Q: What does HSE06 (partly with r²SCAN force constants) + T-matrix and Boltzmann transport give for Li on Si's site in 3C-SiC (F-43m) (neutral, 3 unpaired electrons) (remark: the same calculation in r2SCAN missed its lab check; leaves out scattering by the defect's spin or reorientation; may not be converged in the phonon mesh; the change in the bonds probably reaches beyond the atoms calculated; from a small supercell, whose images affect the defect strongly)?
A: The defect concentration at which κ_latt(300 K) is 10% below its defect-free value is 4.1e+18 cm⁻³ and the defect concentration at which κ_latt(300 K) is 50% below its defect-free value is 6.6e+19 cm⁻³.

Q: What does HSE06 (partly with r²SCAN force constants) + T-matrix and Boltzmann transport give for interstitial Si (Siᵢ) in wurtzite aluminum nitride (P6₃mc, no. 186) (defects of charge +4, no scattering by free electrons or holes, mean over crystal directions) (remark: the same calculation in r2SCAN missed its lab check on dopants that give free carriers; the defect's scattering is probably a little low; rough, as an atom is too loosely held to be harmonic)?
A: The defect concentration at which κ_latt(300 K) is 10% below its defect-free value is 2.8e+18 cm⁻³ and the defect concentration at which κ_latt(300 K) is 50% below its defect-free value is 3.6e+19 cm⁻³.

Task: estimate the PBEsol (partly with r²SCAN force constants) + T-matrix and Boltzmann transport result for a Nb-on-Zn substitution (Nb_Zn) in indium gallium zinc oxide (R3m, no. 160) (ordered cell, q = +3, no phonon-electron scattering, isotropic average) (remark: the same calculation in r2SCAN missed its lab check on dopants that give free carriers; the defect's scattering is probably a little low; the real, disordered material conducts heat much less well).
Answer: defect concentration at which κ_latt(300 K) is 10% below its defect-free value 2.1e+19 cm⁻³ and defect concentration at which κ_latt(300 K) is 50% below its defect-free value 4.6e+20 cm⁻³

Q: What does HSE06 (partly with r²SCAN force constants) + T-matrix and Boltzmann transport give for a Bi-on-Ga substitution (Bi_Ga) in ZB gallium arsenide (charge state q = 0) (remark: the same calculation in r2SCAN missed its lab check; from a small supercell, whose images affect the defect strongly)?
A: The defect concentration at which κ_latt(300 K) is 10% below its defect-free value is 2.5e+18 cm⁻³ and the defect concentration at which κ_latt(300 K) is 50% below its defect-free value is 6.3e+19 cm⁻³.

Q: What does PBEsol (partly with r²SCAN force constants) + T-matrix and Boltzmann transport give for Zn incorporated on the B sublattice in cubic BN (+1 charge state with 2 unpaired e⁻, excluding scattering by free carriers) (remark: the same calculation in r2SCAN missed its lab check on dopants that give free carriers; the defect's scattering is probably a little low; leaves out scattering by the defect's spin or reorientation; rough, as its spin state depends on the k-points)?
A: The defect concentration at which κ_latt(300 K) is 10% below its defect-free value is 2.3e+18 cm⁻³ and the defect concentration at which κ_latt(300 K) is 50% below its defect-free value is 4.5e+19 cm⁻³.

Q: What does PBEsol (partly with r²SCAN force constants) + T-matrix and Boltzmann transport give for interstitial Fe (Feᵢ) in cubic boron arsenide (F-43m, no. 216) (charge q = 0, 2S = 2) (remark: the same calculation in r2SCAN missed its lab check; leaves out scattering by the defect's spin or reorientation; from a small supercell, whose images affect the defect strongly)?
A: The defect concentration at which κ_latt(300 K) is 10% below its defect-free value is 4.5e+17 cm⁻³ and the defect concentration at which κ_latt(300 K) is 50% below its defect-free value is 5e+18 cm⁻³.

Q: What does PBEsol (partly with r²SCAN force constants) + T-matrix and Boltzmann transport give for a P-on-As substitution (P_As) in zinc blende indium arsenide (charge state q = 0) (remark: the same calculation in r2SCAN missed its lab check; the host's gap nearly or wholly closes in this functional)?
A: The defect concentration at which κ_latt(300 K) is 10% below its defect-free value is 1e+20 cm⁻³.

Task: estimate the r²SCAN + T-matrix and Boltzmann transport result for interstitial As (Asᵢ) in cubic diamond (carbon) (charge state +1, 2 unpaired electrons, free-carrier scattering neglected) (remark: this method missed its lab check on dopants that give free carriers; leaves out scattering by the defect's spin or reorientation).
Answer: defect concentration at which κ_latt(300 K) is 10% below its defect-free value 7.7e+17 cm⁻³ and defect concentration at which κ_latt(300 K) is 50% below its defect-free value 1.1e+19 cm⁻³

Task: estimate the r²SCAN + T-matrix and Boltzmann transport result for a Ni-on-Mg substitution (Ni_Mg) in magnesium oxide (Fm-3m, no. 225) (charge state +2, free-carrier scattering neglected) (remark: this method missed its lab check on dopants that give free carriers; the defect's scattering is probably a little low).
Answer: defect concentration at which κ_latt(300 K) is 10% below its defect-free value 4.5e+19 cm⁻³ and defect concentration at which κ_latt(300 K) is 50% below its defect-free value 8.3e+20 cm⁻³

Task: estimate the HSE06 (partly with r²SCAN force constants) + T-matrix and Boltzmann transport result for interstitial N (Nᵢ) in diamond cubic silicon (neutral charge state with 1 unpaired electron) (remark: the same calculation in r2SCAN missed its lab check; leaves out scattering by the defect's spin or reorientation; from a small supercell, whose images affect the defect strongly).
Answer: defect concentration at which κ_latt(300 K) is 10% below its defect-free value 9.6e+18 cm⁻³ and defect concentration at which κ_latt(300 K) is 50% below its defect-free value 2e+20 cm⁻³

Task: estimate the PBEsol (partly with r²SCAN force constants) + T-matrix and Boltzmann transport result for a S-on-O substitution (S_O) in α-alumina (uncharged defects, mean over crystal directions) (remark: the same calculation in r2SCAN missed its lab check).
Answer: defect concentration at which κ_latt(300 K) is 10% below its defect-free value 6.1e+19 cm⁻³

Task: estimate the PBEsol (partly with r²SCAN force constants) + T-matrix and Boltzmann transport result for a Fe-on-Ge substitution (Fe_Ge) in zinc blende GeSi (F-43m, no. 216) (ordered cell, defect charge -1, 1 unpaired spin, no phonon scattering by free carriers) (remark: the same calculation in r2SCAN missed its lab check on dopants that give free carriers; leaves out scattering by the defect's spin or reorientation; rough, as its electronic state depends on the k-points; the real, disordered material conducts heat much less well).
Answer: defect concentration at which κ_latt(300 K) is 10% below its defect-free value 7.8e+17 cm⁻³ and defect concentration at which κ_latt(300 K) is 50% below its defect-free value 2.3e+19 cm⁻³

Task: estimate the HSE06 (partly with r²SCAN force constants) + T-matrix and Boltzmann transport result for a Mg-on-Ga substitution (Mg_Ga) in zinc blende gallium phosphide (charge state -1, free-carrier scattering neglected) (remark: the same calculation in r2SCAN missed its lab check on dopants that give free carriers; the defect's scattering is probably a little low).
Answer: defect concentration at which κ_latt(300 K) is 10% below its defect-free value 1e+19 cm⁻³ and defect concentration at which κ_latt(300 K) is 50% below its defect-free value 1.3e+20 cm⁻³

Q: What does PBEsol (partly with r²SCAN force constants) + T-matrix and Boltzmann transport give for interstitial H (Hᵢ) in zinc blende indium phosphide (F-43m, no. 216) (charge state +1, free-carrier scattering neglected) (remark: the same calculation in r2SCAN missed its lab check on dopants that give free carriers; the defect's scattering is probably a little low; rough, as an atom is too loosely held to be harmonic)?
A: The defect concentration at which κ_latt(300 K) is 10% below its defect-free value is 1.3e+18 cm⁻³ and the defect concentration at which κ_latt(300 K) is 50% below its defect-free value is 3e+19 cm⁻³.

Q: What does r²SCAN + T-matrix and Boltzmann transport give for a Cu-on-Al substitution (Cu_Al) in zinc blende aluminum phosphide (F-43m, no. 216) (charge state -2, free-carrier scattering neglected) (remark: this method missed its lab check on dopants that give free carriers; the defect's scattering is probably a little low)?
A: The defect concentration at which κ_latt(300 K) is 10% below its defect-free value is 5.8e+18 cm⁻³ and the defect concentration at which κ_latt(300 K) is 50% below its defect-free value is 8.8e+19 cm⁻³.